Calculated properties

rutile TiO2 (space group P42/mnm), Re on Ti's site, net spin 1 μB at charge +2 and 2 μB at charge +1, in a metastable form at charge +1 by DD-r²SCAN (remark: depends on the cell's size; the host also self-traps holes; such values missed their lab check) -> vertical emission energy for radiative hole capture at charge state +1 1.36 eV, optical ionization energy (vertical) for hole detrapping from charge +2 3.02 eV
Mg-Ti co-doped h-BN-like AlN (16.7% Mg, 16.7% Ti of cation sites), constrained to be planar, clamped to the wurtzite phase's (0001) plane at 0% biaxial strain, one quasi-random Al32Mg8Ti8N48 cell by r²SCAN (remark: not checked against measurements) -> cell parameter a 3.189 angstrom, cell length c 4.421 angstrom
P6_3mc ZnO with a substitutional Ge_Zn concentration of 8.8×10²⁰ cm⁻³ (2.08% of Zn sites), periodic array of neutral dopants, at the undoped r2SCAN lattice, site symmetry 3m, no spin-orbit coupling by HSE06 on r²SCAN geometries (remark: not checked against measurements) -> rms electron–impurity matrix element times supercell volume at momentum transfer 0.60 Å⁻¹, 1.05 eV from the band edge 140 eV Å³
clean Cu(100) surface after uptake of 3.9 F atoms/nm², 1.01 nm² cell by r²SCAN+rVV10 (remark: from a provisional projection) -> mean ICOHP per F–Cu bond, added F with 2 Cu neighbours -1.55 eV, average covalent bond order ICOBI between F and Cu for newly added F bonded to 2 Cu 0.16
Ga7AlAs8 (space group F-43m), Au on Al's site, an ordered alloy by DD-RSH-CAM (remark: spin-orbit coupling matters here, and is left out; may be too deep; less sure for a partly filled d or f shell) -> E(-1/-2) - E$_{VBM}$ 0.91 eV, E$_{CBM}$ - E(-1/-2) 0.80 eV
amorphous phase of In-Ga-Zn-O with 1:1:2 cation stoichiometry, O atom (bonded to 2 In, 1 Ga and 1 Zn; 2.94 Å from the defect) at an O vacancy holding two H (charge 0; as two H on metals; the missing O was bonded to 1 In, 1 Ga and 2 Zn; nearest metals In at 2.1 Å, Zn at 2.1 Å, Zn at 2.1 Å, Ga at 2.5 Å and Zn at 3.4 Å) by r²SCAN (remark: such values missed their lab check; a learned potential made the glass) -> ¹⁷O QCC (C_Q) 3.64 MHz, quadrupolar asymmetry 0.42
interstitial H in amorphous In-Ge oxide (In:Ge = 5:1), 155-atom sample no. 2 by DD-PBE0 (remark: a learned potential made the glass; not checked against measurements; corrected for the glass's own relaxation) -> conduction band minimum minus the (+1/-1) transition level from the lowest formation energy over sites in each charge state (only the hydride included for -1) -1.18 eV, (+1/-1) charge transition level below the conduction band minimum, between the most stable site of each charge state -0.62 eV
bare β-Ga2O3(010), ordered monolayer of the amine C12H27N (R-NH2 → RNH2*, R = dodecyl), 2.91 molecules per nm², 2 per cell by rev-vdW-DF2 (remark: this kind of calculation missed its lab check; such tilts were far too large; includes a rearrangement of the surface) -> average cant angle of the tails, measured from the surface normal 58.5 degrees
an O vacancy in amorphous In-Sn oxide (In:Sn = 5:1), mean over sites by HSE (remark: a learned potential made the glass; not checked against measurements; the RPA puts such levels lower in energy; some of its traps are shallow in r2SCAN, and may ionise in a larger cell; leaves out sites that trap nothing; at some sites another trap is over 1 eV lower) -> E$_{CBM}$ - E(+2/0) -0.77 eV, energy separation E$_{C}$ − E$_{T}$ for the +2/0 transition, each charge state having made any downhill hop -1.01 eV, E$_{c}$ − E$_{t}$(+2/0), both charges kept at one site -0.64 eV
hydroxylated α-Al$_{2}$O$_{3}$(0001) with 15.3 bridging OH per nm², reaction O-H* + SiHMe(OEt)2 → O-SiHMe(OEt)* + EtOH (first ligand exchange), 1.37 nm² cell by r²SCAN+rVV10 (remark: charges from the smooth valence density) -> transition-state Bader charge of the reacting silicon atom 3.03 e
cubic diamond (C), C–Sn defect pair ($\mathrm{C_{i}}$–$\mathrm{Sn_{C}}$), charge -2, atom: Sn with 6 C at 1.91 to 2.46 Å, part of the defect by HSE06 ΔSCF on r²SCAN geometries (remark: such values missed their lab check, which had only other elements; one k-point can split like atoms by about 0.3 eV) -> Sn 3d core-level shift with respect to Sn_C in the 0 charge state -2.58 eV
a 4-atom Fe cluster on monolayer 1T-PtSe2, lowest flat-lying form by r²SCAN+rVV10 (remark: the flat form isn't level) -> min. d(Fe–Fe), intracluster 2.25 angstrom, shortest distance to a surface Se atom 2.45 angstrom, net Bader charge of the cluster 1.51 e, sum of the Hirshfeld spin moments of the cluster atoms 12.7 μ_B, adhesion energy from a single-point free-cluster reference at the supported geometry (positive if bound) 4.54 eV
association complex formed by TiH$_{3}$Cl and AlH$_{3}$ in the gas phase before they exchange ligands to yield TiH$_{4}$ and AlH$_{2}$Cl, singlet by PBE0-D3(BJ)//ωB97X-D3(BJ) (remark: not checked against measurements) -> H$_{rel}$ (298 K, separated reactants as zero) -191.7 kJ mol⁻¹
gaseous S(NEt2)2, name: bis(diethylamido)sulfur by binary-encounter-Bethe (BEB) theory on G0W0 levels//ωB97X-D3(BJ) (remark: this method missed its lab check) -> peak total electron-impact ionisation cross-section 32.9 Å²
α-cristobalite SiO2(101) with 4.9 single silanols per nm², band of the antisymmetric Hf-O stretch of OH bonded to Hf (one mode per cell) at the reacting site before the step Hf-O-H* + Ti(OMe)4 → Hf-O-Ti(OMe)3* + MeOH (earlier: HfCl4 binds at O-H and loses Cl as HCl, then H2O replaces the grafted group's Cl with OH, releasing HCl (three times)), 1.6 nm² cell by r²SCAN+rVV10 (remark: not checked against measurements; less sure, as it couples to atoms that were held) -> infrared band strength per cell for out-of-plane polarisation 0.8 km/mol
zirconium at the coherent interface between copper (111) and bilayer hexagonal BN, one solute atom per 0.66 nm², matched at 1:1 surface cells, rotated by 0°, BN strained by 0.7% and 0.7% by r²SCAN+rVV10 (remark: the same calculation in r2SCAN missed its lab check; an idealized interface, with no sites tried inside the BN; includes a transfer of charge that parted faces wouldn't have) -> solute-induced change in the work of separation per solute atom in the Rice-Wang model, solute on the BN side after fracture (negative = embrittling) 4.88 eV, solute-induced change in the work of separation per unit area, with the solute left on the BN fracture surface 1.19 J/m2
Ru substituting for Ni at the coincidence interface of NiAl(110) with N-terminated wurtzite AlN(000-1), one solute atom per 0.93 nm², matched at 8:11 surface cells, rotated by 12.4°, AlN strained by 3.7% and -2.7% by GGA-PBEsol (remark: the same calculation in r2SCAN missed its lab check; an idealized interface, with no sites tried inside the AlN; the conductor would break within itself first) -> solute-induced change in the work of separation per solute atom in the Rice-Wang model, solute on the NiAl side after fracture (negative = embrittling) 0.24 eV
monoclinic HfO2 (space group P21/c), S on O's site next to Sc on Hf's site, charge +3, on the O site with 3 Hf at 2.04 to 2.14 Å, atom: O with 1 S at 1.64 Å, 2 Hf at 2.15 to 2.32 Å and 1 Sc at 2.39 Å, 1.6 Å from the defect by PBEsol ΔSCF on r²SCAN geometries (remark: such values missed their lab check) -> O 1s binding energy shift with respect to the corresponding site in the pristine bulk 2.39 eV, O 1s core-level binding energy shift relative to the average over O sites in the perfect crystal 2.15 eV
tetragonal (P42/nmc) HfO2 with Si on 3.12% of the cation sites and Ce on 3.12% of the cation sites, stress-free, one quasi-random Hf30SiCeO64 cell by r²SCAN+rVV10 (remark: not checked against measurements; the tetragonal cell is distorted, and is tetragonal only on average) -> smallest pseudocubic lattice constant 5.053 angstrom, intermediate pseudocubic lattice parameter 5.073 angstrom, pseudocubic long-axis length 5.200 angstrom
an O vacancy near the interface of amorphous Al2O3 on monolayer WSe2, 2.1 Å into the amorphous Al2O3 from interface 1, total charge +1, reaction: H in the O vacancy → the vacancy + H on a nearby anion by HISS + transition-state theory with a kT/h prefactor (remark: one path at one site in one model; may include a change elsewhere in the stack; the reactants have a lower arrangement; not checked against measurements) -> base-10 logarithm of the zero-point-corrected forward rate in s⁻¹ at 125 °C -20.5, base-10 logarithm of the zero-point-corrected forward rate in s⁻¹ at 400 °C -6.6
[AsO(C$_{2}$H$_{3}$O$_{2}$)$_{2}$(OH)$_{2}$]⁻ dissolved in water, trigonal bipyramidal, singlet, ligand bound by 2 carboxyl O; ligand, in any protonation state: acetate by ωB97M-V/SMD//B3LYP-D4 with 12 explicit outer waters -> total outer-water charge (IAO) -0.37 e
monoclinic ZrO2 (space group P21/c), Hf on Zr's site next to Nb on Zr's site, charge -1, spin 1, about C1 symmetry, nucleus: Zr with 7 O at 2.07 to 2.26 Å, 3.43 Å from the atom with the most spin by PBEsol on HSE06 geometries (remark: not checked against measurements) -> quadrupolar coupling constant of ⁹¹Zr -21.0 MHz
substrate-free 1L 2H-MoS$_{2}$ containing an intralayer W interstitial by dielectric-dependent range-separated hybrid r²SCAN (remark: a charge is only barely stable) -> stable charge state at midgap Fermi level 0.00 e, maximum stable charge state 1 e, lowest stable charge state -1 e
dissociation of adsorbed SiH$_{3}$N(CH$_{3}$)$_{2}$ into adsorbed N(CH$_{3}$)$_{2}$ and SiH$_{3}$ on Si-terminated NbSi$_{2}$(10-12) with 9.1 preadsorbed Cl atoms per nm², 1.53 nm² cell by optB88-vdW//rev-vdW-DF2 (remark: the same calculation in rev-vdW-DF2 missed its lab check on clean surfaces' barriers; the surface itself rearranges; an adsorbed state may be short-lived; the layer has a lower arrangement that the search missed; the layer rearranges into a higher form than its reference, and a lower one may exist; the search may have missed a lower arrangement of the layer; may include a further rebuilding of the surface) -> E$_{a}$ from the adsorbed reactant 1.50 eV